First-principles data

| Compound | Space group | System | Functional | Remark | Result |
|---|---|---|---|---|---|
| VRu3Si2 | P4/mmm, #123 | - | DFT-HSE06 | doubtful | max. atomic spin moment ms 1.319 Bohr magnetons |
| LaCmCl6 | P-6, #174 | - | PBEsol+SOC | - | max. atomic spin moment ms 6.480 Bohr magnetons; largest magnitude of the atomic orbital moment μL 0.091 Bohr magnetons; mixing energy of CmCl3 and LaCl3 in the P63/m structure 4.179 meV atom⁻¹ |
| ErPtSb | F-43m | - | DFT-HSE06 | - | max. atomic spin moment ms 2.984 Bohr magnetons |
| cobaltkieserite (H2CoSO5) | - | - | DFT-r2SCAN | - | max. atomic spin moment ms 2.727 Bohr magnetons |
| Ru2CoNi2Al5 | P4/mmm, #123 | - | PBEsol+SOC | - | max. atomic spin moment ms 0.441 Bohr magnetons; largest magnitude of the atomic orbital moment μL 0.020 Bohr magnetons |
| Li2NbO3 | C2/m, #12 | vanadium replacing Nb, 1 in 6 | DFT-HSE06 | doubtful: two programs disagree under PBEsol | max. atomic spin moment ms 1.591 Bohr magnetons |
| LiFePb2O6 | - | slab model of the (010) surface, about 8 Å thick (on the ordered crystal's own axes), with Hf for the outermost Pb | BEEF-vdW | - | max. atomic spin moment ms 2.931 Bohr magnetons |
| VAlO3(100) | P21/m, #11 | 4.9 Å film | DFT-r2SCAN | not the ground state | max. atomic spin moment ms 1.443 Bohr magnetons |
| Ba2CoB2O6 | C2/m | (100) surface, 12.5 Å film | DFT-PBEsol | not the ground state | max. atomic spin moment ms 2.533 Bohr magnetons |
| NaMoIn2F6 | P4/mmm, #123 | - | DFT-HSE06 | - | max. atomic spin moment ms 2.587 Bohr magnetons |
| NiRhF6 | R-3, #148 | O replacing F, 16.7% O | DFT-r2SCAN | - | max. atomic spin moment ms 1.582 Bohr magnetons |
| InSnVBr6 | P312 | - | DFT-r2SCAN | - | max. atomic spin moment ms 2.301 Bohr magnetons |